Calculated properties

1. Lu2RuTe2 (I-42d): DFT-r2SCAN incompressibility 83 GPa
2. RhIr3S6 (Pc): DFT-r2SCAN incompressibility 182 GPa
3. VFeP (Pnma): DFT-PBE incompressibility 246 GPa
4. platinum tetrafluoride (C2/c), nonmagnetic calculation: r2SCAN+rVV10 incompressibility 31 GPa
5. Na2FeSe2 (Ibam): r2SCAN+rVV10 incompressibility 35 GPa
6. YAu8 (I4/mmm): DFT-r2SCAN incompressibility 132 GPa
7. CrSn2 (C2/c): DFT-PBE incompressibility 52 GPa
8. NiGa5 (I4/mcm): DFT-r2SCAN incompressibility 91 GPa
9. CeCu3Co4O12 (Im-3): r2SCAN+U incompressibility 225 GPa
10. GdMg (P4/mmm): r2SCAN+rVV10 incompressibility 42 GPa
11. Y2ScB6 (P6/mmm): DFT-PBE incompressibility 170 GPa
12. BaLu2NiO5 (Immm): DFT-r2SCAN incompressibility 155 GPa
13. Ba2Al5Si3 (P4mm), no spin: DFT-r2SCAN incompressibility 49 GPa
14. Mn2NiSi6 (Cmmm), no spin: DFT-PBE incompressibility 168 GPa
15. Y2Mg3Zn3 (R3m): DFT-r2SCAN incompressibility 58 GPa
16. aluminum metaborate (P-1): r2SCAN+rVV10 incompressibility 72 GPa
17. chalcopyrite-type LiPN2: DFT-r2SCAN incompressibility 145 GPa
18. Ag6Mo10O33 (P-1): r2SCAN+rVV10 incompressibility 73 GPa
19. TmCo3B2 (P6/mmm): DFT-PBE incompressibility 214 GPa
20. ScRh6P4 (P-6m2): DFT-r2SCAN incompressibility 226 GPa
21. DyRhIn (P-62m): DFT-PBE incompressibility 99 GPa
22. perovskite lanthanum yttrium oxide: DFT-r2SCAN incompressibility 144 GPa
23. CoBe3 (Fm-3m): DFT-r2SCAN incompressibility 155 GPa
24. Sr2EuGa6 (P6/mmm): DFT-r2SCAN incompressibility 49 GPa
25. Pb2Pt5O12 (R-3): r2SCAN+rVV10 incompressibility 55 GPa
26. SnVF8 (Imm2): r2SCAN+rVV10 incompressibility 30 GPa
27. Y3ScIn4 (Im-3m): DFT-PBE incompressibility 59 GPa
28. GdOsB2 (Pnma): DFT-PBE incompressibility 200 GPa
29. orthorhombic DyNiO3: DFT-PBE incompressibility 180 GPa
30. MoP3S2 (P2/m): r2SCAN+rVV10 incompressibility 41 GPa
31. TiNb3O6 (R-3): DFT-PBE incompressibility 149 GPa
32. Bi3NF6 (Pbcm): r2SCAN+rVV10 incompressibility 71 GPa